Computed values

Crystal	Symmetry	Theory	Remark	Electro-optic coefficient r33 [pm/V]	Electro-optic coefficient r22 [pm/V]	Electro-optic coefficient r13 [pm/V]	Electro-optic coefficient r51 [pm/V]
MgCd4Te5	R3m	r2SCAN and r2SCAN+rVV10	signs depend on the cell's orientation	4.98	-4.17	-2.86	-2.82